Computed values

crystal & space group & system & method & remark & result \\
\hline
MnCoAl5 & Cmcm & - & DFT-PBEsol & - & total magnetic moment per atom 0.00 μB per atom \\
tetragonal Ir1 Zr2 & I4/mcm & (312)-oriented surface & DFT (r2SCAN) & - & work function 3.82 eV \\
Sm3Co2Ge4 & C2/m & - & DFT (r2SCAN) & 4f moments left out & maximum local moment m_max 1.30 Bohr magnetons; saturation magnetization 0.00 T; abs((N_↑ − N_↓)/(N_↑ + N_↓)) at EF 0.00 %; magnetic energy difference ΔE = E_other − EFM (lowest-energy other order) -36 meV per magnetic atom \\
monoclinic disodium cyanamide & C2/m & - & DFT (r2SCAN) & - & D_calc 2.25 g/cm^3; formation energy with respect to competing phases -163 meV/atom; atomization energy per atom 4.46 eV atom⁻¹ \\
tetragonal Ru5 Si4 Ta1 & P4/mmm & - & the RPA on formation and cohesion (on r2SCAN's orbitals) & - & cohesive energy in the random-phase approximation 6.43 eV atom⁻¹; compound formation energy from RPA total energies -0.548 eV atom⁻¹ \\
tetragonal Cu1 Ge1 Nb1 & P4/nmm & - & DFT (r2SCAN) & - & total magnetic moment per atom 0.00 μB per atom \\
MnPd5 & P-62m & - & r2SCAN with spin-orbit coupling, self-consistent & - & self-consistent r2SCAN magnetocrystalline anisotropy constant K 1.29 MJ/m³; self-consistent r2SCAN magnetic anisotropy energy per magnetic atom 0.721 meV \\
hexagonal B6 Ta2 Zr1 & P6/mmm & temperature: 1600 & PET-MAD corrected by r2SCAN & - & thermal expansion anisotropy (α_max − α_min along the cell axes) from 300 K to 1600 K in MD with a DFT-corrected potential 2.6 ppm/°C \\
omeiite (OsAs2) & Pnnm & - & hybrid DFT (HSE06) & - & total magnetic moment per atom 0.00 μB per atom \\
tetragonal ordered Sr0.5Ca0.5F2 & I4_1/amd & - & DFT (r2SCAN) & - & enthalpy of formation -4.23 eV atom⁻¹ \\
orthorhombic copper germanium selenide & - & - & DFT (r2SCAN) & - & incompressibility 68 GPa \\
rhombohedral Li5 Se8 Zr3 & R-3m & - & r2SCAN+rVV10 & - & enthalpy of formation -1.53 eV atom⁻¹ \\